First-principles data

- WS2, 2D form: HSEsol calculated smallest direct gap 2.427 eV
- InGaSeTe, 2D form, bilayer, 180° twist, Se on top of Te: PBE0@PBE (remark: doubtful) electron affinity 3.94 eV
- monoclinic Zn3Cd3S2Se2Te2 (Pc), 2:2 superlattice: vdW-DF-cx volume 26.5 Å³/atom
- monoclinic SnCl4 (P2/c): r²SCAN (remark: doubtful: it includes the strain energy of another functional's geometry) formation energy -1.10 eV/atom